{"formula": "hexagonal gallium(III) nitride", "case": "point defect F_i (q = 0), 36-atom supercell, N-rich conditions", "xc": "PBE+D3(BJ)", "remark": "doubtful: it includes the strain energy of another functional's geometry", "defect formation enthalpy ΔHf [eV]": 1.2}
{"formula": "V2CoNiSi2", "sg": "P-4m2", "case": "neutral Co interstitial, 24-atom cell, from the pure elements", "xc": "DFT-PBE", "defect formation enthalpy ΔHf [eV]": 0.2}
{"formula": "TaMoSe4", "sg": "P-6m2", "case": "point defect Mo_Ta (q = 0), referenced to the elemental phases, 24 atoms per supercell, biaxial ε∥ = -0.75% in (0001)", "xc": "PBE+D3(BJ)", "defect formation enthalpy ΔHf [eV]": 0.3}
{"formula": "half-Heusler titanium nickel tin", "case": "point defect V_Ni (q = 0), 24 atoms per supercell, pure elements as reference", "xc": "MACE-MPA-0+D3(BJ) (machine-learned potential)", "defect formation enthalpy ΔHf [eV]": 2.2}
{"formula": "Ti2TaNbC4", "sg": "R3m", "case": "neutral Ti-on-Nb antisite, 32-atom cell, from the pure elements", "xc": "MACE-MPA-0 (machine-learned potential)", "defect formation enthalpy ΔHf [eV]": -0.8}
{"formula": "Ge2Si3", "sg": "Cm", "case": "neutral Ge vacancy (next to 1 Ge and 3 Si), 30-atom cell, Si-rich", "xc": "DFT-PBEsol", "defect formation enthalpy ΔHf [eV]": 2.4}
{"formula": "YInAlN3", "sg": "P3m1", "case": "point defect Al_i (q = 0), 24 atoms per supercell, pure elements as reference", "xc": "DFT (LDA)", "remark": "doubtful: it includes the strain energy of another functional's geometry", "defect formation enthalpy ΔHf [eV]": 3.2}
{"formula": "TiRuO4", "sg": "P-421m", "case": "neutral O vacancy (next to 1 Ru and 2 Ti), 24-atom cell, from the pure elements", "xc": "SevenNet-0 (machine-learned potential)", "defect formation enthalpy ΔHf [eV]": 2.6}
{"formula": "ordered Mg0.25Zn0.75S", "sg": "P3m1", "case": "point defect V_S (q = 0) (site 1 of 4), 32 atoms per supercell, pure elements as reference", "xc": "DFT-PBEsol", "defect formation enthalpy ΔHf [eV]": 3.7}
{"formula": "alpha-PbO2-type germania", "case": "point defect O_i (q = 0), 24-atom supercell, O-rich conditions", "xc": "PBE+D3(BJ)", "remark": "doubtful: it includes the strain energy of another functional's geometry", "defect formation enthalpy ΔHf [eV]": 4.4}
{"formula": "ScGeBiTe4", "case": "neutral Bi-on-Sc antisite in a sheet, 28-atom cell, from the pure elements", "xc": "DFT-r2SCAN", "defect formation enthalpy ΔHf [eV]": 2.6}
{"formula": "GeSiO4", "sg": "Pmn21", "case": "neutral Si-on-Ge antisite, 48-atom cell, from the pure elements", "xc": "DFT-PBEsol", "defect formation enthalpy ΔHf [eV]": -3.1}
{"formula": "TiReSi", "sg": "P-62m", "case": "point defect Re_Si (q = 0) (6-fold site), 27 atoms per supercell, pure elements as reference", "xc": "DFT-PBE", "defect formation enthalpy ΔHf [eV]": 3.7}
{"formula": "ordered Si0.5Ge2.5N4", "sg": "Pm", "case": "point defect V_N (q = 0) (site 1 of 8), 28 atoms per supercell, pure elements as reference", "xc": "PET-OMat-S (machine-learned potential)", "defect formation enthalpy ΔHf [eV]": 2.9}
{"formula": "2H-molybdenum disulphide", "sg": "P63/mmc", "case": "point defect V_S (q = 0), in-plane strain: +0.75% biaxial, plane: (0001), cell size: 24 atoms, μ_Mo at the Mo-rich limit", "xc": "MACE-MPA-0+D3(BJ) (machine-learned potential)", "defect formation enthalpy ΔHf [eV]": 1.6}
{"formula": "AgP2BiSe6", "case": "point defect Bi_Se (q = 0) (3-fold site) in a sheet, 30 atoms per supercell, pure elements as reference", "xc": "DFT-PBE", "defect formation enthalpy ΔHf [eV]": 1.1}